DFT results

crystal; space group; case; method; remark; result
chalcopyrite CdSnP2; I-42d; Sc substituting for Cd, 1 in 8; SOGGA; doubtful; "total magnetic moment per cell 0.377 Bohr magnetons; maximum spin magnetic moment on a single atom 0.115 Bohr magnetons"
Pb5S3Te2; R-3m; -; PBEsol; -; calculated lowest direct bandgap 0.359 eV
CrMoPt6; P-6m2; -; MACE-MPA-0 (machine-learned potential); -; "polycrystalline shear wave velocity 2.250 km s⁻¹; Debye temperature from elastic wave velocities 303.7 K"
PdCu2(0 0 1); I4/mmm; 17.8 Å thick layer; HSE06; doubtful: it includes the strain energy of another functional's geometry; surface energy per unit area 1.4 J/m^2
Fe5Si; P-3m1; (11-20) surface, 3.9 Å film; r2SCAN; -; magnetization M 2.2 μB per atom
KBaSb(1 1 0); F-43m; 8.6 Å thick layer; r2SCAN; -; ionization energy 3.1 eV
Pd2AgCu5; I4/mmm; Au on the Cu site (next to 2 Ag, 6 Cu and 4 Pd), substituted fraction x = 1/20; r2SCAN+rVV10+SOC; -; density of states N(E) averaged over approximately EF ± 0.4 eV 0.324 states/eV per atom
Mg4HgSeTe4; I-4; -; PET-OMat-S+D3(BJ) (machine-learned potential); -; V/N 32 Å³/atom
La6Bi3SbTe2; C2/m; neutral Te vacancy, 36-atom cell, from the pure elements; r2SCAN; -; E_form 4.7 eV
matlockite-type BaFI(1 0 0); P4/nmm; 13.8 Å thick layer; PBEsol; -; ionization energy 5.2 eV
Zr2Sn2FeNi; P4212; -; r2SCAN; doubtful: it includes the strain energy of another functional's geometry; E_form -0.3 eV atom⁻¹
TiMo2TaS8; P-6m2; Fe on the Mo site, substituted fraction x = 1/6; HSE06; -; "spin polarization near EF -32.01 %; maximum spin magnetic moment on a single atom 2.575 Bohr magnetons"
HfTiS3Se; P-1; vanadium on the Hf site (site 1 of 2), substituted fraction x = 1/4; r2SCAN+D3(BJ); -; "unit-cell edge length a 3.515 Å; length of lattice vector b 6.085 Å; lattice parameter c 12.23 Å; mean distance between the dopant and its 6 nearest neighbours 2.421 Å; relative variation of the volume per atom -3.014 %"
Zn3InAlSe6; R3; -; HSE06; -; "calculated largest energy gap near the Fermi level 2.315 eV; calculated gap between the highest occupied and lowest unoccupied levels 2.315 eV"
CsKO8Br2; R-3m; -; r2SCAN; -; bulk elastic modulus 16 GPa
Rh4Ni3Ge; I4/mmm; -; PET-OMat-S (machine-learned potential); without LO-TO splitting; highest Γ-point phonon frequency 254 1/cm